Calculated properties

We ran LAK on r²SCAN geometries on an In atom (with a share of the trapped electrons; neighbours O at 2.16, 2.19 and 2.21 Å; nearest metal Zn at 2.99 Å; 2.16 Å from the defect) at an O vacancy holding one H (charge -1; as H on metal; the missing O was bonded to 1 In, 1 Ga and 2 Zn; nearest metals Ga at 1.9 Å, Zn at 2.0 Å, In at 2.2 Å, Zn at 2.7 Å and Ga at 3.5 Å) in amorphous InGaZnO4 with a low mass density of 5.53 g cm⁻³ (remark: such values missed their lab check, which had only other elements; a learned potential made the glass; it may ionize in a larger cell; metals trap two of the electrons, and in HSE06 such forms are almost never as stable as charge +1) and found that its quadrupole coupling C_Q of ¹¹⁵In is -174 MHz and its field-gradient asymmetry η is 0.72.